{"compound": "(0001) surface of β-Si3N4 with 6.0 NH2 nm⁻² and 6.0 NH nm⁻²", "system": "etch step (*N)2SiF2 + H(g) → (*N)SiF2• + *NH (H• breaking the Si-N back bond, from the N side; once the site has reacted with 1 HF; the site also has a dative bond to *NH2), surface area of 1.50 nm² per cell", "method": "r²SCAN+rVV10", "r(N-H) at the TS, bond formed [Å]": 1.31, "Si-N separation at the saddle point (bond broken in the reaction) [Å]": 1.91, "lower limit of the imaginary vibrational frequency at the transition state [1/cm]": 1381}